DFT results

Within PBEsol on r2SCAN+rVV10 geometries, a free-standing (001) slab of polar orthorhombic (Pca21) ZrO2 with 6 cation layers (polar axis c, 1×2 cell, with 2 × (OH⁻ added on the positive face and H⁺ added on the negative face), doped with 1 Hf for Zr per 53 Å² cell, dopants in the middle layers) (remark: not checked against measurements; sensitive to the arrangement of H; its sign can depend on which middle layer the dopants took) is found to have a change on doping in the vacuum-level step (polarization's positive face minus polarization's negative face) of 0.01 eV. a free-standing (001) slab of polar orthorhombic (Pca21) ZrO2 with 6 cation layers (polar axis c, 1×2 cell, with 2 × (OH⁻ added on the positive face and H⁺ added on the negative face), doped with 2 La for Zr and 1 O vacancy per 53 Å² cell, dopants in the middle layers) was studied in LDA on r2SCAN+rVV10 geometries (remark: not checked against measurements; the doped film is only metastable; includes a rearrangement of a face; sensitive to the arrangement of H; its sign can depend on which middle layer the dopants took), where its change on doping in the vacuum-level step (polarization's positive face minus polarization's negative face) equals -1.39 eV. a free-standing (001) slab of polar orthorhombic (Pca21) ZrO2 with 6 cation layers (polar axis c, 1×2 cell, with 2 × (OH⁻ added on the positive face and H⁺ added on the negative face), doped with 1 Nb for Zr and 1 N for O per 53 Å² cell, dopants in the middle layers) was studied in r2SCAN+rVV10 (remark: not checked against measurements; sensitive to the arrangement of H; its sign can depend on which middle layer the dopants took), where its change on doping in the vacuum-level step (polarization's positive face minus polarization's negative face) equals -0.02 eV. Within r2SCAN+rVV10, a vacuum-separated Hf0.5Zr0.5O2 (-111) slab containing 6 cation layers and constructed from the monoclinic structure (space group P21/c) (Hf and Zr in alternate planes, with 2 H2O taken up on each face, doped with 2 Y for Hf and 1 O vacancy per 44 Å² cell, dopants in the second cation layer at the face with the higher vacuum level before doping) (remark: not checked against measurements; sensitive to the arrangement of H) is found to have a change on doping in the vacuum-level step (face with the higher vacuum level before doping minus face with the lower vacuum level before doping) of -0.14 eV. an unsupported w-GaN(0001) film (P6_3mc, 7 cation layers) (2×2 cell, with 3 × (OH⁻ added on the positive face and H⁺ added on the negative face), doped with 1 Y for Ga per 35 Å² cell, dopants in the outermost cation layer at the polarization's negative face) was studied in r2SCAN+rVV10 (remark: not checked against measurements; sensitive to the arrangement of H), where its change on doping in the vacuum-level step (polarization's positive face minus polarization's negative face) equals -0.33 eV. a free-standing (100) slab of polar orthorhombic (Pca21) Hf0.5Zr0.5O2 with 6 cation layers (polar axis c, Hf and Zr in alternate planes, 1×2 cell, bare, doped with 1 La for Hf and 1 F for O per 51 Å² cell, dopants in the middle layers) was studied in PBEsol on r2SCAN+rVV10 geometries (remark: not checked against measurements; its sign can depend on which middle layer the dopants took), where its change on doping in the vacuum-level step (face with the higher vacuum level before doping minus face with the lower vacuum level before doping) equals -0.31 eV. a free-standing (101) slab of tetragonal (P42/nmc) Hf0.5Zr0.5O2 with 6 cation layers (indexed on a 3.6 × 3.6 × 5.2 Å cell, Hf and Zr in alternate planes, with 2 H2O taken up on each face, doped with 1 Ti for Hf per 45 Å² cell, dopants in the middle layers) was studied in r2SCAN on r2SCAN+rVV10 geometries (remark: not checked against measurements; the doped film is only metastable; sensitive to the arrangement of H; its sign can depend on which middle layer the dopants took), where its change on doping in the vacuum-level step (face with the higher vacuum level before doping minus face with the lower vacuum level before doping) equals -0.02 eV. Within r2SCAN+rVV10, a free-standing (101) slab of tetragonal (P42/nmc) Hf0.5Zr0.5O2 with 6 cation layers (indexed on a 3.6 × 3.6 × 5.2 Å cell, Hf and Zr in alternate planes, with 2 H2O taken up on each face, doped with 1 Ge for Hf per 45 Å² cell, dopants in the second cation layer at the face with the higher vacuum level before doping) (remark: not checked against measurements; sensitive to the arrangement of H) is found to have a change on doping in the vacuum-level step (face with the higher vacuum level before doping minus face with the lower vacuum level before doping) of -0.05 eV. Within LDA on r2SCAN+rVV10 geometries, a free-standing (111) film of 6 cation layers cut from polar orthorhombic (Pca21) ZrO2 (polar axis c, 1×2 cell, with 2 × (OH⁻ added on the positive face and H⁺ added on the negative face), doped with 1 Si for Zr per 92 Å² cell, dopants in the outermost cation layer at the polarization's negative face) (remark: not checked against measurements; sensitive to the arrangement of H) is found to have a change on doping in the vacuum-level step (polarization's positive face minus polarization's negative face) of -0.26 eV. Within PBEsol on r2SCAN+rVV10 geometries, an unsupported w-AlN(0001) film (P6_3mc, 7 cation layers) (2×2 cell, with 3 × (OH⁻ added on the positive face and H⁺ added on the negative face), doped with 1 In for Al per 33 Å² cell, dopants in the outermost cation layer at the polarization's positive face) (remark: not checked against measurements; sensitive to the arrangement of H) is found to have a change on doping in the vacuum-level step (polarization's positive face minus polarization's negative face) of 0.04 eV. an unsupported w-ZnO(0001) film (P6_3mc, 7 cation layers) (2×2 cell, with 2 × (OH⁻ added on the positive face and H⁺ added on the negative face), doped with 2 N for O and 1 O vacancy per 36 Å² cell, dopants in the middle layers) was studied in r2SCAN on r2SCAN+rVV10 geometries (remark: not checked against measurements; unsure, as the film's gap is nearly or fully closed in r2SCAN+rVV10; sensitive to the arrangement of H; its sign can depend on which middle layer the dopants took), where its change on doping in the vacuum-level step (polarization's positive face minus polarization's negative face) equals 0.07 eV. a free-standing (111) slab of polar orthorhombic (Pca21) HfO2 with 6 cation layers (polar axis c, with 1 × (OH⁻ added on the positive face and H⁺ added on the negative face), doped with 2 Al for Hf and 1 O vacancy per 45 Å² cell, dopants in the outermost cation layer at the polarization's positive face) was studied in r2SCAN+rVV10 (remark: not checked against measurements; includes a lasting rearrangement of the host; sensitive to the arrangement of H), where its change on doping in the vacuum-level step (polarization's positive face minus polarization's negative face) equals 0.29 eV. Within r2SCAN+rVV10, a free-standing (101) slab of tetragonal (P42/nmc) ZrO2 with 6 cation layers (indexed on a 3.6 × 3.6 × 5.2 Å cell, with 2 H2O taken up on each face, doped with 1 Ge for Zr per 45 Å² cell, dopants in the second cation layer) (remark: not checked against measurements; sensitive to the arrangement of H) is found to have a change on doping in the vacuum-level step (face near the dopants minus far face) of 0.25 eV. Within r2SCAN on r2SCAN+rVV10 geometries, a free-standing (001) film of 6 cation layers cut from polar orthorhombic (Pca21) ZrO2 (polar axis c, 1×2 cell, with 2 × (OH⁻ added on the positive face and H⁺ added on the negative face), doped with 1 Ce for Zr per 53 Å² cell, dopants in the middle layers) (remark: not checked against measurements; sensitive to the arrangement of H; its sign can depend on which middle layer the dopants took) is found to have a change on doping in the vacuum-level step (polarization's positive face minus polarization's negative face) of 0.22 eV. a vacuum-separated Hf0.5Zr0.5O2 (001) slab containing 6 cation layers and constructed from the monoclinic structure (space group P21/c) (Hf and Zr in alternate planes, 2×1 cell, bare, doped with 1 Sr for Hf and 1 O vacancy per 53 Å² cell, dopants in the middle layers) was studied in LDA on r2SCAN+rVV10 geometries (remark: not checked against measurements; its sign can depend on which middle layer the dopants took), where its change on doping in the vacuum-level step (face with the higher vacuum level before doping minus face with the lower vacuum level before doping) equals -0.53 eV.